Calculated properties

- OSG network (SiCOH) of composition Si32C16O48H32 whose bridging units are 25% CH2, reaction Si-O + HF → Si-F + H-O of one molecule with one Si-O bond, attack on Si bonded to 3 O and 1 C, cleaving one 1.63 Å bond to O that bridges 2 Si at 138°, site chosen for low TS energy: transition-state theory on r²SCAN+rVV10 (remark: not checked against measurements; the glass is a bond-switching model; the highest of 2 saddles; no tunnelling or back reaction) log10 of the prefactor in s⁻¹ (including the zero-point term, 900 °C) 11.9
- OSG network (SiCOH) of composition Si22C22O33H66 with as many CH3 groups as silicon atoms, reaction Si-O + HF → Si-F + H-O of one molecule with one Si-O bond, attack on Si bonded to 3 O and 1 C, cleaving one 1.63 Å bond to O that bridges 2 Si at 132°, site chosen for low TS energy: transition-state theory on r²SCAN+rVV10 (remark: not checked against measurements; the glass is a bond-switching model; the highest of 2 saddles; a higher saddle may lie on the way; no tunnelling or back reaction) log10 of the prefactor in s⁻¹ (including the zero-point term, 900 °C) 12.0
- non-crystalline SiC hydrogenated to 42 at.% H (cell formula Si40C44H60), reaction Si-CH3 + H2 → Si-H + CH4 of one molecule with one Si-CH3 bond, at one 1.89 Å bond picked for a low transition state, with the attacked Si bonded to 3 C and 1 Si, and the leaving C to 3 H and 1 Si at angles of 107°, 107° and 119° to the bond: transition-state theory on r²SCAN+rVV10 (remark: not checked against measurements; the glass is a bond-switching model; other bonds change too; no tunnelling or back reaction) log10 of the prefactor in s⁻¹ (including the zero-point term, 900 °C) 12.5
- hydrogenated amorphous silicon carbonitride (a-SiCN:H, 39 at.% H, Si36N22C28H54 cell), reaction Si-N + NH3 → Si-NH2 + H-N of one molecule with one Si-N bond, for one typical Si–N bond of length 1.72 Å, Si bound to 2 N and 2 C, departing N bound to 3 Si, Si–N–Si angles of 113° and 121° to this bond: transition-state theory on r²SCAN+rVV10 (remark: not checked against measurements; the glass is a bond-switching model; the attacked bond doesn't fully break; a higher saddle may lie on the way; no tunnelling or back reaction) log10 of the prefactor in s⁻¹ (including the zero-point term, 25 °C) 11.1, log10 of the rate constant in s⁻¹ (once the molecule is beside the bond, 400 °C) -9.0, log10 of the rate per bond in s⁻¹ (in equilibrium with the gas at 1 bar, 400 °C) -11.2, log10 of the prefactor in s⁻¹ (including the zero-point term, 400 °C) 10.2, log10 of the rate constant in s⁻¹ (once the molecule is beside the bond, 900 °C) -1.1, log10 of the rate per bond in s⁻¹ (in equilibrium with the gas at 1 bar, 900 °C) -4.2
- low-k organosilicate glass (SiCOH) with a 2:3 CH3:Si ratio (Si27C18O45H54 supercell), reaction Si-O + NH3 → Si-NH2 + H-O of one molecule with one Si-O bond, r(Si–O) = 1.63 Å, θ(Si–O–Si) = 138°, one bond selected for low E_product, attacked Si CN = 3 (O) + 1 (C), leaving O CN = 2 (Si): transition-state theory on r²SCAN+rVV10 (remark: not checked against measurements; the glass is a bond-switching model; rough, as the saddle's unstable mode wasn't resolved; no tunnelling or back reaction) log10 of the prefactor in s⁻¹ (including the zero-point term, 900 °C) 13.2
- amorphous hydrogenated silicon-rich nitride (SiN:H) with 13 atomic percent hydrogen (simulation cell Si52N56H16), reaction Si-N + HF → Si-F + H-N of one molecule with one Si-N bond, cleavage of one typical 1.75 Å bond between the attacked Si (bonded to 1 H, 3 N) and N (bonded to 3 Si, at 108° and 125° to the cleaved bond): transition-state theory on r²SCAN+rVV10 (remark: not checked against measurements; the glass is a bond-switching model; the attacked bond doesn't fully break; no tunnelling or back reaction) log10 of the prefactor in s⁻¹ (including the zero-point term, 900 °C) 12.0
- hydrogenated amorphous silicon carbonitride (a-SiCN:H, 21 at.% H, Si46N32C26H28 cell), reaction Si-C + HF → Si-F + H-C of one molecule with one Si-C bond, for a single site chosen for its low-energy transition state, bond length 2.03 Å, the Si under attack bound to 2 N and 2 C and the departing C to 4 Si, Si–C–Si angles to the bond 112°, 121° and 131°: transition-state theory on r²SCAN+rVV10 (remark: not checked against measurements; the glass is a bond-switching model; no tunnelling or back reaction) log10 of the prefactor in s⁻¹ (including the zero-point term, 25 °C) 14.3, log10 of the prefactor in s⁻¹ (including the zero-point term, 400 °C) 13.3, log10 of the prefactor in s⁻¹ (including the zero-point term, 900 °C) 13.0
- phosphorus-doped oxide (PSG) with 1 P per 8 Si (Si32P4O74 cell), reaction Si-O + HCl → Si-Cl + H-O of one molecule with one Si-O bond, scission of a representative 1.62 Å bond, with 4 O around the attacked silicon and 2 Si subtending 141° at the leaving oxygen: transition-state theory on r²SCAN+rVV10 (remark: not checked against measurements; the glass is a bond-switching model; other bonds change too; the highest of 2 saddles; rough, as the saddle's unstable mode wasn't resolved; no tunnelling or back reaction) log10 of the prefactor in s⁻¹ (including the zero-point term, 900 °C) 12.6
- a-SiN:H with 20 at.% H (Si44N62H26 model), reaction Si-H + HF → Si-F + H2 of one molecule with one Si-H bond, at one 1.49 Å Si–H bond selected for a low product energy, attacked Si coordinated by 1 H and 3 N, leaving H by 1 Si: transition-state theory on r²SCAN+rVV10 (remark: not checked against measurements; the glass is a bond-switching model; no tunnelling or back reaction) log10 of the prefactor in s⁻¹ (including the zero-point term, 25 °C) 14.6, log10 of the rate constant in s⁻¹ (once the molecule is beside the bond, 400 °C) 6.3, log10 of the rate per bond in s⁻¹ (in equilibrium with the gas at 1 bar, 400 °C) -0.3, log10 of the prefactor in s⁻¹ (including the zero-point term, 400 °C) 13.9, log10 of the rate constant in s⁻¹ (once the molecule is beside the bond, 900 °C) 9.3, log10 of the rate per bond in s⁻¹ (in equilibrium with the gas at 1 bar, 900 °C) 2.4
- amorphous SiO2 of ordinary density, built by bond switching, reaction Si-O + HF → Si-F + H-O of one molecule with one Si-O bond, at one 1.62 Å bond picked for a low transition state, with the attacked Si bonded to 4 O, and the leaving O to 2 Si at an angle of 122° to the bond: transition-state theory on r²SCAN+rVV10 (remark: not checked against measurements; the glass is a bond-switching model; the attacked bond doesn't fully break; no tunnelling or back reaction) log10 of the prefactor in s⁻¹ (including the zero-point term, 900 °C) 12.4
- a-SiO2 with OH:Si = 1:6 (Si36O75H6 cell), reaction Si-OH + HCl → Si-Cl + H2O of one molecule with one Si-OH bond, at one 1.62 Å bond selected for low product energy, attacked Si coordinated by 4 O, leaving O by 1 H and 1 Si, Si–O–H angle 124°: transition-state theory on r²SCAN+rVV10 (remark: not checked against measurements; the glass is a bond-switching model; no tunnelling or back reaction) log10 of the prefactor in s⁻¹ (including the zero-point term, 25 °C) 11.3, log10 of the rate constant in s⁻¹ (once the molecule is beside the bond, 400 °C) 3.9, log10 of the rate per bond in s⁻¹ (in equilibrium with the gas at 1 bar, 400 °C) -1.7, log10 of the prefactor in s⁻¹ (including the zero-point term, 400 °C) 11.8, log10 of the rate constant in s⁻¹ (once the molecule is beside the bond, 900 °C) 7.4, log10 of the rate per bond in s⁻¹ (in equilibrium with the gas at 1 bar, 900 °C) 1.2
- amorphous silicon oxyfluoride (SiOF) whose F atomic fraction is 7% (represented by Si36F8O68), reaction Si-O + HF → Si-F + H-O of one molecule with one Si-O bond, scission of a representative 1.62 Å bond, with 4 O around the attacked silicon and 2 Si subtending 150° at the leaving oxygen: transition-state theory on r²SCAN+rVV10 (remark: not checked against measurements; the glass is a bond-switching model; no tunnelling or back reaction) log10 of the prefactor in s⁻¹ (including the zero-point term, 900 °C) 12.4